Calculated properties

MoRuCoAl9 in P1 by PBEsol+DMFT -> largest lasting moment of a d shell in the paramagnet 0.712 μB, largest instantaneous moment of a d shell 1.722 μB